## slab model of the tetragonal HfO2 (001) surface (P42/nmc, free-standing, 8 cation layers), indices based on a 3.6 × 3.6 × 5.2 Å unit cell, bare surfaces
r2SCAN+rVV10 results
remark: this method missed its lab check
interlayer relaxation between cation layers 1 and 2 relative to the bulk (numbered from the surface, averaged over both faces): 2.0 %
interlayer relaxation between cation layers 2 and 3 relative to the bulk (numbered from the surface, averaged over both faces): 0.8 %
interlayer relaxation between cation layers 3 and 4 relative to the bulk (numbered from the surface, averaged over both faces): 0.4 %
interlayer relaxation between cation layers 4 and 5 relative to the bulk (numbered from the surface, averaged over both faces): 0.3 %

## freestanding (111)-oriented monoclinic ZrO2 (P21/c) thin film with a thickness of 5 cation layers, clean surface, 2×1 supercell
r2SCAN+rVV10 results
remark: this method missed its lab check
interlayer relaxation between cation layers 1 and 2 relative to the bulk (numbered from the surface, averaged over both faces): -0.2 %
interlayer relaxation between cation layers 2 and 3 relative to the bulk (numbered from the surface, averaged over both faces): 0.3 %

## freestanding (001)-oriented Hf0.5Zr0.5O2 thin film 6 cation layers thick, cut from the ferroelectric orthorhombic Pca2_1 phase, polar axis c, Hf and Zr in alternate planes, with 2 × (F⁻ added on the positive face and O replaced by F on the negative face) per 26 Å² cell, faces named by its polarization as cut
r2SCAN+rVV10 results
remark: not checked against measurements; the film left that phase as it relaxed, and what it became depends on the search
relative change in interlayer spacing from the bulk value for cation layers 1 and 2 (layer 1 at the positive face of the polarisation): 2.4 %
relative change in interlayer spacing from the bulk value for cation layers 2 and 3 (layer 1 at the positive face of the polarisation): 2.7 %
relative change in interlayer spacing from the bulk value for cation layers 3 and 4 (layer 1 at the positive face of the polarisation): 3.1 %
relative change in interlayer spacing from the bulk value for cation layers 4 and 5 (layer 1 at the positive face of the polarisation): 2.7 %
relative change in interlayer spacing from the bulk value for cation layers 5 and 6 (layer 1 at the positive face of the polarisation): 2.4 %